* Sr2TiO(PO4)2 [Cc]: r²SCAN stiffness matrix element C44 62.9 GPa, stiffness matrix element C55 76.8 GPa, stiffness matrix element C66 38.6 GPa, stiffness matrix element C15 -19.3 GPa, stiffness matrix element C25 3.6 GPa, stiffness matrix element C35 6.9 GPa
* Tl6SeS2 [P31m]: r2SCAN+rVV10 stiffness matrix element C11 40.3 GPa, stiffness matrix element C12 14.1 GPa, stiffness matrix element C13 17.4 GPa, stiffness matrix element C33 27.6 GPa, stiffness matrix element C44 12.9 GPa, stiffness matrix element C15 7.2 GPa
* Pt5AuSi [P4/mmm]: r²SCAN stiffness matrix element C11 292 GPa, stiffness matrix element C12 230 GPa, stiffness matrix element C13 180 GPa, stiffness matrix element C33 295 GPa, stiffness matrix element C44 49.2 GPa, stiffness matrix element C66 126 GPa
* SrIr2Ga2 [Fddd]: r²SCAN stiffness matrix element C44 41.1 GPa, stiffness matrix element C55 50.6 GPa, stiffness matrix element C66 33.9 GPa
* Y6SbP3S2 [C2/m]: r²SCAN stiffness matrix element C46 -7.7 GPa
* Ba8As5S [I-4]: r2SCAN+rVV10 stiffness matrix element C11 70.7 GPa, stiffness matrix element C12 18.4 GPa, stiffness matrix element C13 17.3 GPa, stiffness matrix element C33 66.6 GPa, stiffness matrix element C44 13.8 GPa, stiffness matrix element C66 16.2 GPa
* YTiTaO6 [P-31c]: r²SCAN stiffness matrix element C11 331 GPa, stiffness matrix element C12 152 GPa, stiffness matrix element C13 109 GPa, stiffness matrix element C33 193 GPa, stiffness matrix element C44 81.7 GPa, stiffness matrix element C15 25.4 GPa
* Na2UTe2O10 [C2/m]: r²SCAN stiffness matrix element C11 48.5 GPa, stiffness matrix element C12 19.1 GPa, stiffness matrix element C13 29.2 GPa, stiffness matrix element C22 242 GPa, stiffness matrix element C23 42.4 GPa, stiffness matrix element C33 140 GPa
* CuZn3Al12 [P4/mmm]: r²SCAN stiffness matrix element C11 136 GPa, stiffness matrix element C12 71.4 GPa, stiffness matrix element C13 71.1 GPa, stiffness matrix element C33 138 GPa, stiffness matrix element C44 36.6 GPa, stiffness matrix element C66 35.6 GPa
* Nb3O5 [Cc]: r²SCAN stiffness matrix element C46 -16.3 GPa
* Sr3Al4 [Immm]: r²SCAN stiffness matrix element C11 86.4 GPa, stiffness matrix element C12 17.8 GPa, stiffness matrix element C13 17.0 GPa, stiffness matrix element C22 47.0 GPa, stiffness matrix element C23 24.7 GPa, stiffness matrix element C33 60.4 GPa
* CsTm(SeO3)Cl2 [P21/c]: r²SCAN stiffness matrix element C46 -2.3 GPa
* TiNi9Al2 [P4/mmm]: r²SCAN stiffness matrix element C11 293 GPa, stiffness matrix element C12 159 GPa, stiffness matrix element C13 168 GPa, stiffness matrix element C33 284 GPa, stiffness matrix element C44 147 GPa, stiffness matrix element C66 144 GPa
* CuGe3P4 [Pmn21]: r²SCAN stiffness matrix element C11 157 GPa, stiffness matrix element C12 62.7 GPa, stiffness matrix element C13 56.6 GPa, stiffness matrix element C22 133 GPa, stiffness matrix element C23 31.5 GPa, stiffness matrix element C33 162 GPa
* Sc3Cu2Al4 [C2/m]: r²SCAN stiffness matrix element C44 73.3 GPa, stiffness matrix element C55 51.5 GPa, stiffness matrix element C66 68.8 GPa, stiffness matrix element C15 -22.7 GPa, stiffness matrix element C25 2.9 GPa, stiffness matrix element C35 -23.3 GPa
* Rh8SnSb2 [Immm]: r²SCAN stiffness matrix element C11 266 GPa, stiffness matrix element C12 175 GPa, stiffness matrix element C13 146 GPa, stiffness matrix element C22 248 GPa, stiffness matrix element C23 173 GPa, stiffness matrix element C33 272 GPa